An O atom (bonded to 2 In, 1 Ga and 1 Zn; 2.69 Å from the defect) at an O vacancy (charge 0; the missing O was bonded to 2 In and 2 Zn; nearest metals In at 2.1 Å, In at 2.1 Å, Zn at 2.5 Å, Zn at 2.6 Å and Ga at 3.7 Å) in low-density non-crystalline InGaZnO4 (mass density 5.24 g/cm³) was studied in LAK on r2SCAN geometries (remark: such values missed their lab check; a learned potential made the glass; includes a lasting rearrangement of the glass), where its ¹⁷O quadrupole coupling constant (C_Q) equals 2.87 MHz. An O atom (bonded to 3 In; 3.61 Å from the defect) at an O vacancy (charge +2; the missing O was bonded to 2 In and 1 Ga; nearest metals In at 2.1 Å, Ga at 2.4 Å, In at 2.8 Å, In at 3.1 Å and In at 3.5 Å) in amorphous In-Ga-O with In:Ga = 3:1 was studied in r2SCAN meta-GGA (remark: such values missed their lab check; a learned potential made the glass; includes a lasting rearrangement of the glass), where its ¹⁷O quadrupole coupling constant (C_Q) equals 5.96 MHz and its quadrupolar asymmetry parameter η_Q equals 0.22. Within HSE06 on r2SCAN geometries, an O atom (bonded to 1 In and 2 Ga; 3.72 Å from the defect) at an O vacancy (charge 0; the missing O was bonded to 3 Ga; nearest metals Ga at 1.4 Å, Ga at 1.5 Å, Ga at 2.3 Å, Ga at 2.7 Å and Ga at 3.4 Å) in amorphous In-Ga-O with In:Ga = 1:5 (remark: such values missed their lab check; a learned potential made the glass; includes a lasting rearrangement of the glass) is found to have a ¹⁷O quadrupole coupling constant (C_Q) of 5.05 MHz. An O atom (bonded to 1 In and 2 Ga at 1.85 to 2.22 Å) in amorphous phase of In-Ga-Zn-O with 1:3:2 cation stoichiometry (pristine, quenched model 7) was studied in LAK on r2SCAN geometries (remark: such values missed their lab check; a learned potential made the glass), where its ¹⁷O quadrupole coupling constant (C_Q) equals 2.82 MHz. An O atom (bonded to 2 In, 1 Ga and 1 Zn; 3.47 Å from the defect) at interstitial H (charge -1; as a hydroxyl; nearest metals Ga at 2.3 Å, In at 2.4 Å, In at 2.6 Å, Zn at 2.7 Å and In at 2.9 Å) in amorphous phase of In-Ga-Zn-O with 2:1:2 cation stoichiometry was studied in LAK on r2SCAN geometries (remark: such values missed their lab check; a learned potential made the glass; metals trap two of the electrons, and in HSE06 such forms are almost never as stable as charge +1), where its ¹⁷O quadrupole coupling constant (C_Q) equals -2.88 MHz. An O atom (bonded to 4 In; 3.94 Å from the defect) at interstitial H (charge -1; as H on metal; nearest metals In at 1.8 Å, In at 1.9 Å, Zn at 3.1 Å, In at 3.3 Å and Ga at 3.3 Å) in amorphous In-Ga-Zn oxide (In:Ga:Zn = 4:1:1) was studied in HSE06 on r2SCAN geometries (remark: such values missed their lab check; a learned potential made the glass; usually not the lowest form at this charge), where its ¹⁷O quadrupole coupling constant (C_Q) equals -2.02 MHz. An O atom (bonded to 3 Ga; 3.85 Å from the defect) at an O vacancy (charge 0; the missing O was bonded to 3 Ga; nearest metals Ga at 1.7 Å, Ga at 1.9 Å, Ga at 3.1 Å, Ga at 3.2 Å and Ga at 3.7 Å) in amorphous Ga2O3 was studied in LAK on r2SCAN geometries (remark: such values missed their lab check; a learned potential made the glass; includes a lasting rearrangement of the glass), where its ¹⁷O quadrupole coupling constant (C_Q) equals 5.62 MHz. Within r2SCAN meta-GGA, an O atom (bonded to 2 In and 1 Ga; 2.76 Å from the defect) at interstitial H (charge +1; as a hydroxyl; nearest metals Zn at 2.5 Å, In at 2.5 Å, Zn at 2.7 Å, In at 2.8 Å and Ga at 3.5 Å) in amorphous phase of In-Ga-Zn-O with 3:1:2 cation stoichiometry (remark: such values missed their lab check; a learned potential made the glass; includes a lasting rearrangement of the glass) is found to have a ¹⁷O quadrupole coupling constant (C_Q) of 4.98 MHz and a quadrupolar asymmetry parameter η_Q of 0.31. Within HSE06 on r2SCAN geometries, an O atom (bonded to 1 In and 2 Ga; 2.89 Å from the defect) at an O vacancy (charge 0; the missing O was bonded to 1 In, 1 Ga and 1 Zn; nearest metals Ga at 1.4 Å, In at 1.8 Å, Zn at 2.5 Å, In at 3.5 Å and In at 3.5 Å) in amorphous phase of In-Ga-Zn-O with 1:1:4 cation stoichiometry (remark: such values missed their lab check; a learned potential made the glass) is found to have a ¹⁷O quadrupole coupling constant (C_Q) of 4.18 MHz. Within r2SCAN with semicore states, an O atom (bonded to 2 Ga and 1 Zn at 1.81 to 2.00 Å) in amorphous In-Ga-Zn oxide (In:Ga:Zn = 1:4:1) (defect-free, quenched sample 2) (remark: such values missed their lab check; a learned potential made the glass) is found to have a ¹⁷O quadrupole coupling constant (C_Q) of 4.73 MHz. An O atom (bonded to 3 In and 1 Ga; 3.31 Å from the defect) at interstitial H (charge -1; as H on metal; nearest metals In at 1.8 Å, Ga at 2.1 Å, In at 2.3 Å, Ga at 3.3 Å and In at 3.4 Å) in amorphous In-Ga-O with In:Ga = 1:1 was studied in HSE06 on r2SCAN geometries (remark: such values missed their lab check; a learned potential made the glass; usually not the lowest form at this charge), where its ¹⁷O quadrupole coupling constant (C_Q) equals 4.48 MHz. An O atom (bonded to 3 Ga; 2.52 Å from the defect) at interstitial H (charge -1; as H on metal; nearest metals Ga at 1.5 Å, Ga at 2.1 Å, In at 2.8 Å, Ga at 2.8 Å and In at 2.9 Å) in amorphous In-Ga-O with In:Ga = 1:2 was studied in HSE06 on r2SCAN geometries (remark: such values missed their lab check; a learned potential made the glass; usually not the lowest form at this charge), where its ¹⁷O quadrupole coupling constant (C_Q) equals 5.15 MHz. An O atom (bonded to 2 In and 2 Ga at 1.85 to 2.43 Å) in amorphous phase of In-Ga-Zn-O with 2:1:1 cation stoichiometry (pristine, quenched model 7) was studied in r2SCAN meta-GGA (remark: such values missed their lab check; a learned potential made the glass), where its ¹⁷O quadrupole coupling constant (C_Q) equals -3.32 MHz and its quadrupolar asymmetry parameter η_Q equals 0.22. Within r2SCAN meta-GGA, an O atom (bonded to 1 In and 3 Zn at 1.90 to 2.27 Å) in amorphous In-Zn oxide (In:Zn = 1:1) (defect-free, quenched sample 1) (remark: such values missed their lab check; a learned potential made the glass) is found to have a ¹⁷O quadrupole coupling constant (C_Q) of 3.61 MHz and a quadrupolar asymmetry parameter η_Q of 0.27. Within HSE06 on r2SCAN geometries, an O atom (bonded to 3 In and 1 Zn at 2.01 to 2.37 Å) in amorphous phase of In-Ga-Zn-O with 2:1:3 cation stoichiometry (pristine, quenched model 2) (remark: such values missed their lab check; a learned potential made the glass) is found to have a ¹⁷O quadrupole coupling constant (C_Q) of 2.56 MHz. An O atom (bonded to 2 In and 1 Ga; 3.16 Å from the defect) (the higher in coupling of 2 such) at interstitial H (charge +1; as a hydroxyl; nearest metals In at 2.7 Å, In at 2.8 Å, In at 2.9 Å, In at 2.9 Å and In at 3.0 Å) in amorphous In-Ga-Zn oxide (In:Ga:Zn = 2:3:1) was studied in LAK on r2SCAN geometries (remark: such values missed their lab check; a learned potential made the glass), where its ¹⁷O quadrupole coupling constant (C_Q) equals 5.84 MHz.